r2SCAN+rVV10 gives the reaction Cl* + AlMe2* → AlMe2Cl (ligand's removal by a reducing agent's fragment; following AlMe2Cl → AlMe2* + Cl*; the grafted Al is bonded to three Mo of the surface) on clean (110) surface of Mo (1.12 nm² cell) a Bader charge of the reacting Al atom at the transition state of 1.98 e, a Bader charge of the reacting C atom at the transition state of -0.76 e and a Bader charge of the reacting Cl atom at the transition state of -0.77 e. r2SCAN+rVV10 predicts that the reaction H* + H* → H2(g) (recombinative desorption) at an adatom and the nearest rest atom (N-H and Al-H) on H-covered AlN(0001)-2×2 with N adatoms (1.00 nm² cell) (remark: charges from the smooth valence density) has a Bader charge of the reacting Al atom at the transition state of 2.35 e and a Bader charge of the reacting N atom at the transition state of -2.12 e. r2SCAN+rVV10 predicts that the reaction CH3S* + H2 → MeSH + H* at a full inhibitor layer of methanethiol (bound by MeSH + OH* → CH3S* + H2O; 4.5 per nm²) on amorphous Al2O3 with 7.2 OH per 100 Å² of surface (1.11 nm² cell) (remark: one patch of a glass that a learned potential made; the slab has a lower form) has a Bader charge of the reacting Al atom at the transition state of 2.55 e and a Bader charge of the reacting S atom at the transition state of -0.47 e. r2SCAN+rVV10 gives the reaction PH3(g) + CH3* → PH2* + CH4(g) (exchange with a surface group; the molecule's H atom bonds to the surface group's C atom, and the rest of the molecule stays on the surface) at a surface Al atom on otherwise clean (110)-oriented AlAs surface (a neighbouring As bears H, 1.36 nm² cell) a Bader charge of the reacting Al atom at the transition state of 2.17 e, a Bader charge of the reacting C atom at the transition state of -0.67 e, a Bader charge of the reacting P atom at the transition state of 0.51 e and a Bader charge of the reacting H atom at the transition state of 0.22 e. r2SCAN+rVV10 predicts that the reaction O-AlMeCl* + H2O + H2O → O-AlCl(OH)* + CH4 + H2O (co-reactant's ligand exchange; following O-H* + AlMe2Cl → O-AlMeCl* + CH4; the grafted Al is bonded to one O and one OH of the surface) on α-cristobalite SiO2(101) with 4.9 single Si-OH groups per nm² (1.63 nm² cell) has a Bader charge of the reacting Al atom at the transition state of 2.53 e and a Bader charge of the reacting C atom at the transition state of -0.73 e. r2SCAN+rVV10 predicts that the reaction AlMe2(OiPr) → AlMe(OiPr)* + Me* (AlMe2(OiPr) = isopropoxodimethylaluminium) at a full inhibitor layer of butanethiol (bound by BuSH → C4H9S* + ½ H2; 6.1 per nm²), less one molecule per cell, on bare copper(111) (1.48 nm² cell) has a Bader charge of the reacting Al atom at the transition state of 2.38 e and a Bader charge of the reacting C atom at the transition state of -0.61 e. r2SCAN+rVV10 predicts that the etch step *AlBr2 + *Br → AlBr3(g) (the Al is an adatom, and takes Br from the terrace) on (110) RuAl with 4.0 Br nm⁻² on its terrace (1.00 nm² cell) (remark: r2SCAN+rVV10's magnetism here may be an artefact) has a Bader charge of the reacting Al atom at the transition state of 2.06 e and a Bader charge of the reacting Br atom at the transition state of -0.60 e. r2SCAN+rVV10 gives the reaction AlMe3 → AlMe2* + Me* (AlMe3 = trimethylaluminium) at a full inhibitor layer of butanethiol (bound by BuSH → C4H9S* + ½ H2; 5.7 per nm²) on bare ruthenium(0001) (1.57 nm² cell) (remark: the inhibitors move aside, over an unknown barrier) a Bader charge of the reacting Al atom at the transition state of 2.25 e and a Bader charge of the reacting C atom at the transition state of -0.30 e.